| formula | symmetry | system | theory | remark | result | experiment |
|---|---|---|---|---|---|---|
| orthorhombic CaTi2O4 | Cmcm, No. 63 | Ga_Ti, 1-in-12 replacement | GAM | - | density of states within about 0.4 eV of the Fermi level 0.491 states/eV per atom | - |
| Heusler MnCo2Si | Fm-3m, No. 225 | - | MVS | - | density of states within about 0.4 eV of the Fermi level 0.462 states/eV per atom; spin polarisation near the Fermi level 13.41 %; largest spin moment on one atom 3.271 μB | ordered moment = 3.6 μB (L21, for Mn) |
| AlB2-type MnB2 | P6/mmm, No. 191 | - | r2SCAN | not the ground state | density of states within about 0.4 eV of the Fermi level 0.405 states/eV per atom; spin polarisation near the Fermi level 42.76 %; largest spin moment on one atom 2.896 μB | ordered moment = 2.6 μB (for Mn, 77 K) |
| triclinic PdNF | P-1, No. 2 | neutral V_Pd, cell size N_atoms = 36 | PBEsol | - | density of states within about 0.4 eV of the Fermi level 0.252 states/eV per atom | - |
| tetragonal Zr2CuS4 | I41/amd, No. 141 | neutral V_S, cell size N_atoms = 28 | LDA | - | density of states within about 0.4 eV of the Fermi level 0.444 states/eV per atom | - |
| TaNb2Mo3 | Cmm2 | V substituting for Ta, 1 in 4 | r2SCAN+SOC | - | density of states within about 0.4 eV of the Fermi level 0.724 states/eV per atom | - |
| cubic SrPt4In | F-43m, No. 216 | - | LAK | - | density of states within about 0.4 eV of the Fermi level 0.363 states/eV per atom | - |
| Y12Ni6Sn | Im-3 | Pd substituting for Ni, 1 in 12 | HISS | - | density of states within about 0.4 eV of the Fermi level 0.621 states/eV per atom | - |
| tetragonal WPt6In | P4/mmm, No. 123 | neutral In_Pt (next to 4 In and 8 Pt), cell size N_atoms = 32 | PBEsol | - | density of states within about 0.4 eV of the Fermi level 0.661 states/eV per atom | - |
| Nb2VN3 | R32 | neutral V-on-Nb antisite, 24-atom cell | r2SCAN | - | density of states within about 0.4 eV of the Fermi level 0.176 states/eV per atom | - |
| tetragonal Rh5GaS8 | I-4m2, No. 119 | neutral V_Rh (4-fold site), cell size N_atoms = 28 | PBEsol | - | density of states within about 0.4 eV of the Fermi level 0.440 states/eV per atom | - |
| monoclinic Ta3RhCo8 | P2/m, No. 10 | Sc_Ta (next to 12 Co), 1-in-6 replacement | r2SCAN | doubtful: the average over energy may be far from the value at the Fermi level itself, and can even change the other way | density of states within about 0.4 eV of the Fermi level 0.901 states/eV per atom | - |
| TaCuAl6 | P4/mmm | Mn substituting for Cu, 1 in 4 | optB88-vdW | - | density of states within about 0.4 eV of the Fermi level 0.472 states/eV per atom | - |
| orthorhombic Nb6WIr | Amm2, No. 38 | - | N12 | - | density of states within about 0.4 eV of the Fermi level 0.749 states/eV per atom | - |
| WMoSi2 | P4mm | neutral Mo vacancy, 32-atom cell | r2SCAN+SOC | - | density of states within about 0.4 eV of the Fermi level 0.346 states/eV per atom | - |
| Co3Cu | P-6m2 | - | r2SCAN | - | density of states within about 0.4 eV of the Fermi level 0.721 states/eV per atom; spin polarisation near the Fermi level -62.59 %; largest spin moment on one atom 1.950 μB | - |
| delta-AuSn | - | Si_Sn, 6.25% Si doping | SCAN | - | density of states within about 0.4 eV of the Fermi level 0.300 states/eV per atom | - |
| trigonal MoCrC2 | P-3m1, No. 164 | substitutional vanadium impurity at the chromium site (site 1 of 2), 1-in-8 replacement | LDA | - | density of states within about 0.4 eV of the Fermi level 0.518 states/eV per atom | - |
| triclinic La3Ga3Al | P-1, No. 2 | - | r2SCAN | - | density of states within about 0.4 eV of the Fermi level 0.641 states/eV per atom | - |
| B2 CoAl | Pm-3m, No. 221 | As_Al, 25% As doping | r2SCAN | - | density of states within about 0.4 eV of the Fermi level 0.271 states/eV per atom; spin polarisation near the Fermi level 41.65 %; net spin moment of the cell 2.588 μB; largest spin moment on one atom 0.754 μB | - |
| trigonal InAl5N3P3 | P3m1, No. 156 | Sb_P (next to 3 Al and 1 In), 1-in-12 replacement | r2SCAN | - | density of states within about 0.4 eV of the Fermi level 0.096 states/eV per atom | - |
| cubic Fe3Ga | Pm-3n, No. 223 | neutral Fe_Ga, cell size N_atoms = 32 | r2SCAN | - | density of states within about 0.4 eV of the Fermi level 0.600 states/eV per atom; spin polarisation near the Fermi level -38.99 %; net spin moment of the cell 63.61 μB; largest spin moment on one atom 2.798 μB | - |
| orthorhombic ordered W0.5Mo0.5Rh | Pmm2, No. 25 | neutral W_Rh (site 2 of 2), cell size N_atoms = 32 | WC | - | density of states within about 0.4 eV of the Fermi level 0.814 states/eV per atom | - |
| Sr6ZnIn | C2/m | neutral Sr-on-In antisite, 32-atom cell | HSE06 | doubtful: the average over energy may be far from the value at the Fermi level itself, and can even change the other way | density of states within about 0.4 eV of the Fermi level 0.817 states/eV per atom | - |